Computed values

La8GeSe3S4 [R-3m] by r2SCAN+rVV10 → R at λ = 450 nm 22 %, R at λ = 550 nm 22 %, R at λ = 633 nm 29 %, R at λ = 650 nm 31 %
rock-salt YP by r²SCAN → Fermi-level density of states 0.073 per eV per atom
Pb2VCl6 [R-3, #148] by r2SCAN+U+rVV10 shifted to the HSE06 gap → n_o(589 nm) 2.12, refractive index at 589 nm for light polarized along c 2.08
Ni2Rh2AsP [P4mm] by r²SCAN → electron occupation of the 3d subshell per nickel atom 8.9, occupied Ni 3d band center relative to the Fermi level -2.52 eV, electron occupation of the 4d subshell per rhodium atom 8.3, occupied Rh 4d band center relative to the Fermi level -2.88 eV, electron occupation of the 4s subshell per arsenic atom 1.6, occupied As 4s band center relative to the Fermi level -13.06 eV
Bi3ScO6 [P21/c] by r²SCAN → electron occupation of the 6s subshell per bismuth atom 1.8, Bi 6s-band center vs. VBM (occupied states) -8.34 eV, electron occupation of the 6p subshell per bismuth atom 1.3, Bi 6p-band center vs. VBM (occupied states) -3.87 eV, electron occupation of the 3d subshell per scandium atom 1.2, Sc 3d-band center vs. VBM (occupied states) -3.04 eV
Mg9In4 [I4/m, #87] by r²SCAN → R at λ = 450 nm 86 %, R at λ = 550 nm 87 %, R at λ = 633 nm 86 %, R at λ = 650 nm 86 %
Mg5Ag [P-62m, #189] by r²SCAN → Im ε_inter at ħω = 3 eV 3.3, Im ε_inter at ħω = 5 eV 0.77
TiNi9Sn2 [P4/mmm, #123], Mössbauer hyperfine parameters of 119Sn by r²SCAN → Sn IS vs. CaSnO3 or SnO2 1.39 mm/s, nuclear quadrupole splitting of Sn -0.09 mm/s, V_zz at the Sn nucleus 1.04 ×10²¹ V/m², Sn-site field-gradient asymmetry parameter 0.00
MnCuZn2 [P4/mmm, #123] by r²SCAN → real dielectric function ε_1(633 nm) -9.0, imaginary permittivity ε″ at 633 nm 11
K7O2I2Cl [I4/mmm, #139] by r2SCAN+rVV10 → volume per atom 30.4 Å^3/atom
MgRh2Bi [Fm-3m, #225] by r²SCAN → shortest Mg–Rh distance 2.80 Å, shortest Rh–Bi distance 2.80 Å
BaBiIO6 [P312, #149] by HSE → calculated band gap E_g 4.03 eV
Sm2Te3 [Pnma, #62] by r2SCAN+rVV10 → m_e* along b 0.36 m₀, electron effective mass along c 0.37 m₀, electron m* (∥ a) 0.42 m₀
Hf2Pd9Bi [P4/mmm] by r²SCAN → volume per atom 16.3 Å^3/atom
NbCo2B4 [Immm, #71] by r²SCAN → mean Bader basin volume V_Bader of Nb 10.4 Å3, mean Bader basin volume V_Bader of Co 9.4 Å3, mean Bader basin volume V_Bader of B 7.4 Å3
PtInGe [P4/nmm] by r²SCAN → incompressibility 116 GPa
Sr2AcPaO6 [P21/c, #14] by r²SCAN → ΔE(VB1–VB2) 0.00 eV
Mg9GaSn2 [P4/mmm, #123], Mössbauer hyperfine parameters of 119Sn by r²SCAN → Sn IS vs. CaSnO3 or SnO2 2.03 mm/s
Th2BeC2 [I4/mmm, #139] by r²SCAN → Im ε_inter at ħω = 3 eV 7.7, Im ε_inter at ħω = 5 eV 7.7
Li2BaU2S7 [I4/mmm, #139] by HSE → calculated smallest valence-to-conduction band separation at the same k-point 2.04 eV
HfTiON2 [I4mm, #107] by r²SCAN → incompressibility 170 GPa
Mg8PtSn2 [Immm] by r²SCAN → DOS at E_F with SOC 0.27 per eV per atom
LaPt2Ge [Cmcm, #63] by r²SCAN → incompressibility 126 GPa
RhPd2Cu [P4/mmm] by r²SCAN → PDOS(E_F) of rhodium 4d orbitals per eV per atom of Rh 1.02, PDOS(E_F) of palladium 4d orbitals per eV per atom of Pd 0.43, PDOS(E_F) of copper 3d orbitals per eV per atom of Cu 0.17
LaCu2Ag2 [I4/mmm, #139] by r²SCAN → ρλ product along the least favorable axis 16.4 ×10⁻¹⁶ Ω m²
Y8Ag2Ga [C2/m] by r²SCAN → PDOS(E_F) of yttrium 4d orbitals per eV per atom of Y 0.64, PDOS(E_F) of silver 4d orbitals per eV per atom of Ag 0.040, PDOS(E_F) of gallium 4s orbitals per eV per atom of Ga 0.019, PDOS(E_F) of gallium 4p orbitals per eV per atom of Ga 0.23
Nb2V2W3 [C2/m, #12] by r²SCAN → Drude plasma frequency 5.59 eV, RMS Fermi velocity 5.02 ×10⁵ m/s, resistivity–mean free path product (ρλ) 9.00 ×10⁻¹⁶ Ω m², smallest principal plasma frequency 4.92 eV, largest principal value of ω_p 6.25 eV, electrical resistivity times electron mean free path (ρ·λ) for transport along the best axis 7.48 ×10⁻¹⁶ Ω m²
Fr2NaEuBr6 [Fm-3m, #225] by r2SCAN+rVV10 → electron effective mass 20.00 m₀
Mg2B25 [P-4n2, #118] by r²SCAN → shear elastic modulus 196 GPa, elastic modulus 446 GPa, Poisson coefficient 0.14, ρ_calc 2.55 g/cm3, bulk modulus 204 GPa, universal anisotropy index A^U 0.06
C4H2N5O6Rb [Pc, #7] by r2SCAN+rVV10 → ΔH_f -0.43 eV atom⁻¹
Ta5Ga3 [I4/mcm, #140] by r²SCAN → mean Bader basin volume V_Bader of Ta 16.6 Å3, mean Bader basin volume V_Bader of Ga 16.6 Å3
C18H30Ag6N4O18S2 [P-1, #2] by r2SCAN+rVV10 shifted to the HSE06 gap → direct optical absorption onset E_onset at 1 μm⁻¹ 3.13 eV, calculated blueshift of the absorption onset from the bandgap 0.11 eV, direct optical absorption onset E_onset at 10 μm⁻¹ 4.02 eV, direct optical absorption coefficient α at λ = 589 nm 0.00 per μm, theoretical maximum power conversion efficiency of a 0.5 μm thick solar cell from direct absorption 2.4 %